First-principles data

At the BEEF-vdW level, NTiZr$_2$(100) (Immm, #71) (t$_{film}$ = 9.9 Å) (remark: doubtful: it includes the strain energy of another functional's geometry) shows a surface energy of 2.2 J/m². At the r²SCAN level, Mg$_2$N$_2$Zn(110) (I4/mmm, #139) (t$_{film}$ = 8.8 Å) shows a calculated smallest direct gap of 1.466 eV. According to r²SCAN, the (10-10) surface of K2AgVCl6 (P-3m1) (5.9 Å film) has a mean distance to the nearest neighbour of 2.581 Å, a distance between the film's outermost nuclei of 3.825 Å and a shortest distance between two atoms of 2.407 Å. At the r²SCAN+SOC level, a neutral Pt vacancy (VPt) (11-fold site) in Pt$_2$Sn$_2$Zn$_3$ (P6$_3$/mmc, #194) (pure-element reservoirs, 42-atom supercell) (remark: doubtful: it includes the strain energy of another functional's geometry) shows a formation energy of 2.2 eV.